Calculated properties

Compound; Symmetry; System; Theory; Absorption coefficient at 589 nm [per μm]; Limiting solar efficiency of a film 30 nm thick [%]; Electronic permittivity by independent particles
TiV2O4; Fd-3m; gap: HSE06, wavelength: 589, thickness: 30; r²SCAN+U with independent particles and HSE06's gap; 0.00; 11.08; 6.14